{"formula": "KAsSeO₆ (112̄0)", "sg": "P312", "case": "4.8 Å thick layer", "xc": "r²SCAN", "conduction band minimum below the vacuum level [eV]": 3.7}
{"formula": "FrCuAs (010)", "sg": "C2/m", "case": "6.2 Å thick layer", "xc": "r²SCAN", "conduction band minimum below the vacuum level [eV]": 2.9}
{"formula": "Ag₃GeS₄ (110)", "sg": "Pmn2₁", "case": "10.2 Å thick layer", "xc": "vdW-DF-cx", "conduction band minimum below the vacuum level [eV]": 5.7}
{"formula": "Bi2S2Se", "sg": "Immm", "case": "(010) surface, 11.1 Å film", "xc": "GGA-PBEsol", "conduction band minimum below the vacuum level [eV]": 4.2}